We ran r2SCAN with HSE06 band edges on Te on In's site in In2TeO6 in P321 (site 3f at 0.71 0 0.5) (remark: further charges may be stable) and found that its ZPL for capture of a valence-band hole (initial charge state +1) is 1.77 eV, its relaxation energy E_rel (hole capture, initial charge +1) is 0.82 eV, its average phonon energy for hole capture in charge state +1 is 62 meV, its Huang–Rhys factor S (lower bound, hole capture, q = +1) is 13.1, its crossing-point barrier for nonradiative multiphonon hole capture by the center in charge state +1 is 0.28 eV and its PL peak position for radiative hole capture by the +1 charge state is 0.95 eV. We ran r2SCAN with HSE06 band edges on Se vacancy in Zn2SeS in R3m and found that its ZPL for capture of a valence-band hole (initial charge state +1) is 1.67 eV, its relaxation energy E_rel (hole capture, initial charge +1) is 1.27 eV, its average phonon energy for hole capture in charge state +1 is 14 meV, its Huang–Rhys factor S (lower bound, hole capture, q = +1) is 88.4 and its crossing-point barrier for nonradiative multiphonon hole capture by the center in charge state +1 is 0.03 eV. We ran r2SCAN with HSE06 band edges on a nitrogen atom occupying an oxygen lattice site in Li2O2Pd in #71 and found that its ZPL for capture of a valence-band hole (initial charge state -1) is 2.16 eV, its relaxation energy E_rel (hole capture, initial charge -1) is 0.48 eV, its average phonon energy for hole capture in charge state -1 is 71 meV, its Huang–Rhys factor S (lower bound, hole capture, q = -1) is 6.8, its crossing-point barrier for nonradiative multiphonon hole capture by the center in charge state -1 is 1.46 eV and its PL peak position for radiative hole capture by the -1 charge state is 1.68 eV. When the platinum self-interstitial in platinum disulfide in #166 is calculated with r2SCAN+rVV10 with HSE06 band edges, the ZPL for capture of a valence-band hole (initial charge state 0) is 1.16 eV, the relaxation energy E_rel (hole capture, initial charge 0) is 0.07 eV, the PL peak position for radiative hole capture by the 0 charge state is 1.09 eV and the emission linewidth at 300 K for hole capture by the 0 charge state is 0.14 eV.